Computed values

Formula & Theory & Remark & Result \\
\hline
junction between AlSb$_{0.3125}$As$_{0.6875}$ and Ga$_{0.5625}$In$_{0.4375}$As, pseudomorphic on InP(001) & HSE06+SOC & - & E$_c$(Ga0.5625In0.4375As) - E$_c$(AlSb0.3125As0.6875) -0.758 eV; E$_v$(AlSb0.3125As0.6875) - E$_v$(Ga0.5625In0.4375As) -0.138 eV; calculated band gap E$_g$ of AlSb0.3125As0.6875 1.52 eV; calculated band gap E$_g$ of Ga0.5625In0.4375As 0.627 eV \\
junction between Ga$_{0.5}$In$_{0.5}$P and In$_{0.125}$Al$_{0.6875}$Ga$_{0.1875}$As$_{0.125}$P$_{0.875}$, pseudomorphic on GaAs(001) & HSE06+SOC & - & E$_c$(In0.125Al0.6875Ga0.1875As0.125P0.875) - E$_c$(Ga0.5In0.5P) -0.221 eV; E$_v$(Ga0.5In0.5P) - E$_v$(In0.125Al0.6875Ga0.1875As0.125P0.875) 0.209 eV; calculated band gap E$_g$ of Ga0.5In0.5P 1.94 eV; calculated band gap E$_g$ of In$_{0.125}$Al$_{0.6875}$Ga$_{0.1875}$As$_{0.125}$P$_{0.875}$ 1.93 eV \\
junction between β-Ga$_{1.5}$In$_{0.5}$O$_3$ and β-Ga$_{1.5}$Al$_{0.5}$O$_3$, pseudomorphic on β-Al$_{0.25}$In$_{0.25}$Ga$_{1.5}$O$_3$(001) & a dielectric-dependent hybrid+SOC & - & E$_c$(β-Ga1.5Al0.5O3) - E$_c$(β-Ga1.5In0.5O3) 0.622 eV; calculated band gap E$_g$ of β-Ga1.5In0.5O3 4.58 eV; calculated band gap E$_g$ of β-Ga1.5Al0.5O3 5.20 eV \\
junction between Ga0.8125Al0.1875N and Ga0.875In0.125N, pseudomorphic on Ga0.8125Al0.1875N(0001) & HSE06+SOC & - & E$_c$(Ga0.875In0.125N) - E$_c$(Ga0.8125Al0.1875N) -0.576 eV; calculated band gap E$_g$ of Ga0.8125Al0.1875N 3.60 eV; calculated band gap E$_g$ of Ga0.875In0.125N 2.73 eV \\
junction between AlSb0.25As0.75 and AlAs, pseudomorphic on AlSb0.25As0.75(001) & HSE06+SOC & - & E$_c$(AlAs) - E$_c$(AlSb0.25As0.75) -0.113 eV; E$_v$(AlSb0.25As0.75) - E$_v$(AlAs) 0.286 eV; calculated band gap E$_g$ of AlSb0.25As0.75 1.62 eV; calculated band gap E$_g$ of AlAs 1.79 eV \\
junction between Ga$_{0.4375}$Al$_{0.5625}$P and Ga$_{0.8125}$Al$_{0.1875}$As, pseudomorphic on GaAs$_{0.75}$P$_{0.25}$(001) & HSE06+SOC & - & E$_c$(Ga0.8125Al0.1875As) - E$_c$(Ga0.4375Al0.5625P) 0.302 eV; E$_v$(Ga0.4375Al0.5625P) - E$_v$(Ga0.8125Al0.1875As) -0.645 eV; calculated band gap E$_g$ of Ga0.4375Al0.5625P 1.93 eV; calculated band gap E$_g$ of Ga0.8125Al0.1875As 1.59 eV \\
In0.4375Ga0.5625As/In0.3125Ga0.6875As on In0.375Ga0.625As(110) & HSE06+SOC & - & E$_c$(In$_{0.3125}$Ga$_{0.6875}$As) - E$_c$(In$_{0.4375}$Ga$_{0.5625}$As) -0.00670 eV; E$_v$(In$_{0.4375}$Ga$_{0.5625}$As) - E$_v$(In$_{0.3125}$Ga$_{0.6875}$As) 0.00665 eV; calculated band gap E$_g$ of In$_{0.4375}$Ga$_{0.5625}$As 0.731 eV; calculated band gap E$_g$ of In$_{0.3125}$Ga$_{0.6875}$As 0.731 eV \\
NaTa0.75Sb0.25O3/LaAlO3 on NdGaO3(001) & a dielectric-dependent hybrid+SOC & this method failed a lab check: barrier for electrons & E$_c$(LaAlO$_3$) - E$_c$(NaTa$_{0.75}$Sb$_{0.25}$O$_3$) 0.988 eV \\
junction between Zn$_{0.5625}$Cd$_{0.1875}$Mg$_{0.25}$Se and Zn$_{0.8125}$Cd$_{0.125}$Mg$_{0.0625}$Se, pseudomorphic on Zn$_{0.75}$Cd$_{0.25}$Se(001) & HSE06+SOC & - & E$_c$(Zn$_{0.8125}$Cd$_{0.125}$Mg$_{0.0625}$Se) - E$_c$(Zn$_{0.5625}$Cd$_{0.1875}$Mg$_{0.25}$Se) -0.00610 eV; E$_v$(Zn$_{0.5625}$Cd$_{0.1875}$Mg$_{0.25}$Se) - E$_v$(Zn$_{0.8125}$Cd$_{0.125}$Mg$_{0.0625}$Se) -0.160 eV; calculated band gap E$_g$ of Zn$_{0.5625}$Cd$_{0.1875}$Mg$_{0.25}$Se 2.32 eV; calculated band gap E$_g$ of Zn$_{0.8125}$Cd$_{0.125}$Mg$_{0.0625}$Se 2.16 eV \\
Al0.1875Ga0.8125N/In0.0625Al0.25Ga0.6875N on Al0.1875Ga0.8125N(0001) & HSE06+SOC & - & E$_c$(In$_{0.0625}$Al$_{0.25}$Ga$_{0.6875}$N) - E$_c$(Al$_{0.1875}$Ga$_{0.8125}$N) -0.103 eV; calculated band gap E$_g$ of Al$_{0.1875}$Ga$_{0.8125}$N 3.60 eV; calculated band gap E$_g$ of In$_{0.0625}$Al$_{0.25}$Ga$_{0.6875}$N 3.50 eV \\
junction between Al0.9375In0.0625N and AlN, pseudomorphic on Al0.9375In0.0625N(10−10) & HSE06+SOC & - & E$_c$(AlN) - E$_c$(Al0.9375In0.0625N) 0.421 eV; calculated band gap E$_g$ of Al0.9375In0.0625N 4.96 eV; calculated band gap E$_g$ of AlN 5.55 eV \\
junction between Al$_{0.75}$Ga$_{0.25}$As$_{0.5}$P$_{0.5}$ and In$_{0.75}$Al$_{0.25}$As$_{0.0625}$P$_{0.9375}$, pseudomorphic on GaAs(001) & HSE06+SOC & - & E$_c$(In$_{0.75}$Al$_{0.25}$As$_{0.0625}$P$_{0.9375}$) - E$_c$(Al$_{0.75}$Ga$_{0.25}$As$_{0.5}$P$_{0.5}$) 0.127 eV; E$_v$(Al$_{0.75}$Ga$_{0.25}$As$_{0.5}$P$_{0.5}$) - E$_v$(In$_{0.75}$Al$_{0.25}$As$_{0.0625}$P$_{0.9375}$) -0.101 eV; calculated band gap E$_g$ of Al$_{0.75}$Ga$_{0.25}$As$_{0.5}$P$_{0.5}$ 1.90 eV; calculated band gap E$_g$ of In$_{0.75}$Al$_{0.25}$As$_{0.0625}$P$_{0.9375}$ 1.92 eV \\